bare Ru(0001) slab, reaction RuO4 → RuO3* + O* at a full inhibitor layer of ethanethiol (bound by EtSH → C2H5S* + ½ H2; 6.3 per nm²), less one molecule per cell,, cell footprint 1.57 nm²; r2SCAN+rVV10 (remark: not checked against measurements; the inhibitors move aside, over an unknown barrier); reaction energy before product desorption, relative to the separated reactants: -4.11 eV
the reaction Mo(CH3C(CH2)(CH3)N)* → Mo* + CH3C(CH2)(CH3)N* on Mo(110); rev-vdW-DF2 (remark: this method puts whole depositions too far uphill); energy change of the surface reaction, each species adsorbed on its own: -0.18 eV